r2SCAN run on Ta2Mo3 (space group R-3m), (0001) surface plane, slab thickness = 13.9 Å finished: calculated band gap = 0.00 eV
PBE0-1/3 run on Ba2ZnO3 (space group C2/c), Bi incorporated on the Zn sublattice, 1 out of 4 finished: calculated gap between filled and empty levels = 2.479 eV, net spin moment of the cell = 1 μB, largest spin moment on one atom = 0.113 μB
PBEsol run on ordered Hf0.5Ti0.5PtSe4 (space group C2) finished: calculated band gap = 0.24 eV
PET-OMAD-S (machine-learned potential) run on CaAl3Ge (space group P1) finished: energy of formation = -0.24 eV per atom
PET-MAD-S 1.6 (machine-learned potential) run on Au2MgSiS3Se (space group Cm) finished: volume = 22.2 Å³ per atom
r2SCAN+SOC run on Sr3In2Sn2 (space group Immm), Ge incorporated on the Sn sublattice, 1 out of 10 finished: density of states within about 0.4 eV of the Fermi level = 0.307 states/eV per atom
MACE-MPA-0+D3(BJ) (machine-learned potential) run on Ba2SrIn2As2P2 (space group Cm) finished: volume = 28.6 Å³ per atom
r2SCAN+D3(BJ) run on Pd5SnTe2 (space group I4/mmm) finished: lattice constant a = 4.009 Å, lattice constant c = 19.48 Å, density = 9.610 g/cm³, mean distance to the nearest neighbour = 2.684 Å, mean spacing of the layers = 9.742 Å